DFT results

Compound  Symmetry  Case  Functional  Remark  Result
AuGe2Zr  P4/mmm, No. 123  substitutional palladium impurity at the gold site (PdAu), site fraction 1/8  HSE12s  -  density of states within about 0.4 eV of the Fermi level 0.358 states/eV per atom
As2Ca3P  P-62m, No. 189  -  DFT-PBEsol  -  density of states within about 0.4 eV of the Fermi level 0.115 states/eV per atom
ScTaO4 (scandium tantalate)  Pmn21, No. 31  (100) face, 7.8 Å slab  mTASK  -  computed band gap 6.11 eV
CaGa5Sc4(110) slab  P4/mmm, No. 123  9.5 Å slab  DFT (LDA)  -  work function 3.43 eV
AlGa4P3Sb2  Cm, No. 8  -  HISS+SOC  doubtful: the step to a band edge, which was taken from another method's bands, may not hold here  computed widest gap near the Fermi level 1.586 eV; computed gap between filled and empty levels 1.586 eV
CdCsF5K2  Immm, No. 71  -  DFT (LDA)  doubtful  hole mass (harmonic mean over directions) 1.764 m_e
BaCuPS4  I-4  (100) surface, 13.5 Å film  AM05  -  ionization potential 4.78 eV
Ge3Mn2PdSc3(010) slab  Amm2, No. 38  11.3 Å slab  DFT-r2SCAN  not the ground state; doubtful  surface energy 1.74 J/m²
Cd4HgS4Se  P1, No. 1  substitutional chlorine impurity at the sulfur site (ClS) (site 4 of 4), site fraction 1/16  DFT-PBEsol  -  substitution energy 0.05 eV
SrCa4MgO6  C2/m  -  DFT-HSE06  -  computed band gap 5.43 eV
Ir7Rh2  P-31m  (11-20) surface, 9.4 Å film  TM  -  density of states within about 0.2 eV of the Fermi level 1.192 states/eV per atom
TiRu2Ni3Al4  P4mm  -  DFT-r2SCAN  -  density of states within about 0.2 eV of the Fermi level 0.513 states/eV per atom